DFT results

We ran r2SCAN+rVV10 with HSE06 band edges on interstitial Te in PtTeSe4 (C2/m) (in the growth that favours it most) (remark: further charges may be stable) and found that its E_f(q = +4, E_F = E_VBM) is 1.43 eV, its E_f(q = +2, E_F = E_VBM) is 1.35 eV, its E_f(q = +1, E_F = E_VBM) is 1.75 eV and its E_f(q = 0, E_F = E_VBM) is 2.17 eV.
We ran r2SCAN with HSE06 band edges on a N-on-O antisite in Hf2ON2 (I4/mmm) and found that its number of singly occupied orbitals in the 0 charge state is 1 and its number of singly occupied orbitals in the -1 charge state is 0.00.
We ran RPA+ on r2SCAN's orbitals on interstitial In diffusion in α-quartz GeO2 (+3 charge state) (remark: this method missed its lab check) and found that its activation energy for migration along [0 0 1] is 0.43 eV.
When a (10-12)-oriented CaMg2N2 surface (P-3m1) (top layer N, then Mg, from the bulk band edges) is calculated with HSE06, the CBM depth below vacuum is 1.0 eV.
When a (1 0 -1)-oriented LaZnB5O10 surface (P21/c) (top layer O, then O, B (out of BO2), 2 O (out of BO2), O, B, BO, Zn, B and LaO3) is calculated with r2SCAN, the surface energy per unit area is 0.9 J/m².
When Sr3SiO5 (P4/ncc) is calculated with r2SCAN, the first-neighbor distance r(Si–O) is 1.63 Å and the first-neighbor distance r(Sr–O) is 2.47 Å.
We ran r2SCAN with HSE06 band edges on interstitial O in Bi2WO6 (Pca21) and found that its number of singly occupied orbitals in the +2 charge state is 0.00, its number of singly occupied orbitals in the +1 charge state is 1, its number of singly occupied orbitals in the 0 charge state is 0.00 and its number of singly occupied orbitals in the -2 charge state is 0.00.
When an Al-on-Ti substitution in ilmenite-type TiSnO3 is calculated with HSE06, the transition level ε(0/-) measured from the VBM is 0.01 eV and the transition level ε(0/-) measured down from the CBM is 1.88 eV.
When a (2 0 1)-oriented tetragonal Mg2CoH5 surface (top layer 2 H (out of CoH4), then half a layer of Mg, CoH2 (out of CoH4) and Mg2H2, from the bulk band edges) is calculated with r2SCAN, the CBM depth below vacuum is 3.2 eV.
We ran r2SCAN with HSE06 band edges on interstitial Mg in HP-clinoenstatite MgSiO3 (remark: further charges may be stable) and found that its ZPL energy for hole capture by the 0 charge state is 3.89 eV, its Franck–Condon shift for hole capture at charge 0 is 1.81 eV, its average vibrational quantum for hole capture by a center of charge 0 is 84 meV, its lower bound on the Huang–Rhys factor S for hole capture in charge state 0 is 21.7, its classical barrier ΔE_b for non-radiative hole capture in the 0 charge state is 0.60 eV and its PL peak position for radiative hole capture by the 0 charge state is 2.08 eV.
When the (100) surface of Na2UO2(BO3) (Cmcm) (ending in NaO over UO3B, from the bulk band edges) is calculated with r2SCAN+U, the VBM depth below vacuum is 4.4 eV.
We ran r2SCAN on a (1 0 1)-oriented Pd3Pt2Ag surface (P4/mmm) (top layer PdPt, then PdAg) and found that its surface energy per unit area is 1.7 J/m².
When a configurationally random alloy of ZnAl0.75Ga1.25O4 (Fd-3m) is calculated with HSE06, the theoretical bandgap energy is 4.9 eV.
When an Al-on-Zn substitution in cation-ordered wurtzite Zn3WN4 (site 4b at 0.25 0.33 0.5) is calculated with HSE06 (remark: further charges may be stable), the transition level ε(+/0) measured from the VBM is 3.42 eV and the transition level ε(+/0) measured down from the CBM is 0.43 eV.
We ran HSE06 on an oxygen–silicon divacancy in zircon (ZrSiO4) (remark: v_O–v_Si(+2) can rearrange into a lower defect; the host may rearrange around v_O–v_Si(+2); the host may rearrange around v_O–v_Si(+1); v_O–v_Si can rearrange into a lower defect) and found that its transition level ε(2+/+) measured from the VBM is 1.28 eV and its transition level ε(2+/+) measured down from the CBM is 5.17 eV.
When the (110) surface of Ti4N5 (I4/m) (ending in Ti over N and, on the other side, ending in N over Ti) is calculated with r2SCAN, the average surface energy is 1.87 J/m² and the average isotropic surface stress (positive = tensile) is 0.5 N/m.